Calculated properties

Calculations on the Sc_{i} defect in silicon (Si) (charge +2, spin 1/2, about C3v symmetry, nucleus: Si with 4 Si at 2.35 to 2.36 Å, 4.55 Å from the atom with the most spin, mean of 3 alike) with r2SCAN on HSE06 geometries (remark: rough, as it's sensitive to the k-mesh; the isotropic part lacks core polarization) yield an isotropic HFCC of ²⁹Si of -10.7 MHz and an anisotropic HF interaction constant b for ²⁹Si (defined by A∥ = a + 2b) of -0.31 MHz. Calculations on the (O_{C}–O_{C}) defect complex in 4H-silicon carbide (P63mc, #186) (4H polytype, charge +1, spin 1/2, on the hexagonal site of C and the hexagonal site of C, about C1 symmetry, nucleus: Si with 3 C at 1.86 to 1.93 Å and 1 Si at 2.36 Å, 3.25 Å from the atom with the most spin) with r2SCAN on HSE06 geometries (remark: this charge is never the stable one; the isotropic part lacks core polarization) yield an isotropic HFCC of ²⁹Si of 34.8 MHz and an anisotropic HF interaction constant b for ²⁹Si (defined by A∥ = a + 2b) of 3.29 MHz.